Simulation summary

| crystal | system | method | remark | d(Cu–Cu) of the most-stretched pair at the stress maximum [angstrom] | radius of the largest void, to the nearest nucleus, at the highest stress [angstrom] | largest in-plane relative displacement of adjacent atoms at the maximum stress [angstrom] |
|---|---|---|---|---|---|---|
| fcc Cu Σ5(210)[001] symmetric tilt grain boundary with substitutional Sc | coverage of 1 Sc per 0.14 nm² of grain boundary, loaded in tension perpendicular to the boundary at 0 K without Poisson contraction, 30-site bicrystal supercell with a smallest lateral dimension of 3.6 Å and boundaries separated by 12 Å, strain referenced to the pristine bicrystal's length | r²SCAN | a rearranged structure's, as it gave way in part first, so it may depend much on the loading steps | 4.19 | 2.3 | 0.9 |